We ran DFT-r2SCAN on an In atom (bonded to 5 O; 2.67 Å from the defect) at interstitial H (charge -1; as a hydroxyl; nearest metals Zn at 2.4 Å, In at 2.7 Å, In at 2.8 Å, Ga at 2.9 Å and In at 3.1 Å) in amorphous In-Ga-Zn oxide (In:Ga:Zn = 2:2:1) (remark: such values missed their lab check, which had only other elements; a learned potential made the glass; metals trap two of the electrons, and in HSE06 such forms are almost never as stable as charge +1) and found that its ¹¹⁵In NQCC (C_Q) is -264 MHz and its asymmetry parameter η of the electric field gradient tensor is 0.82.

When an In atom (neighbours O at 2.06, 2.09, 2.11, 2.17 and 2.18 Å; nearest metal Ga at 2.91 Å; 2.55 Å from the defect) at interstitial H (charge +1; as a hydroxyl; nearest metals In at 2.6 Å, In at 2.6 Å, In at 2.8 Å, Ga at 3.3 Å and In at 3.3 Å) in amorphous InGaZnO4 is calculated with DFT-r2SCAN (remark: such values missed their lab check, which had only other elements; a learned potential made the glass), the ¹¹⁵In NQCC (C_Q) is 286 MHz and the asymmetry parameter η of the electric field gradient tensor is 0.54.

We ran HSE06 on r2SCAN geometries on an In atom (bonded to 5 O; to 6 O without the defect; 2.38 Å from the defect) at an O vacancy (charge +2; the missing O was bonded to 3 In and 1 Zn; nearest metals Zn at 2.1 Å, In at 2.4 Å, In at 2.6 Å, In at 2.7 Å and Zn at 2.8 Å) in amorphous indium-zinc oxide (1:1 In:Zn) (remark: such values missed their lab check, which had only other elements; a learned potential made the glass) and found that its ¹¹⁵In NQCC (C_Q) is -130 MHz.

When an In atom (neighbours O at 2.12, 2.13, 2.17, 2.19, 2.20 and 2.36 Å; nearest metal In at 3.22 Å; 3.09 Å from the defect) at interstitial H (charge +1; as a hydroxyl; nearest metals In at 2.5 Å, In at 2.6 Å, In at 2.9 Å, In at 3.1 Å and In at 3.3 Å) in glassy In$_{2}$O$_{3}$ is calculated with DFT-r2SCAN (remark: such values missed their lab check, which had only other elements; a learned potential made the glass; the structure isn't a minimum in HSE06), the ¹¹⁵In NQCC (C_Q) is 176 MHz and the asymmetry parameter η of the electric field gradient tensor is 0.30.